DFT results

Formula & Space group & Method & Result & experiment \\
\hline
CoMoO(PO4) & Imma & a test of r2SCAN+U's magnetic order (no splitting calculated) & mean altermagnetic spin-splitting energy calculated with the HSE06 hybrid functional 0.000 eV & - \\
CoAsO₄ & P3₁21 & r2SCAN+U & formation energy -1.23 eV per atom & - \\
Fe₂O₃ & C2 & r2SCAN+U & theoretical Eg (direct) 2.25 eV & Fe2O3 (corundum, R-3c): smallest direct gap = 2.58 eV (photoelectrochemical spectral response) \\
AgMoO₂F₄ & C2/m & r2SCAN+U & largest local moment 0.61 μ_B; magnetization 0.10 T & - \\
Th₄VS₅ & R3̄m & r²SCAN & formation energy -1.82 eV per atom & - \\
Yb2CH2 & P-3m1 & r²SCAN & formation energy -0.38 eV per atom & - \\
PdThS₂ & Pnma & r²SCAN & theoretical Eg (direct) 0.35 eV & - \\
Cs₂MgSnPo₄ & I4̄2m & HSE & theoretical Eg (direct) 1.75 eV & - \\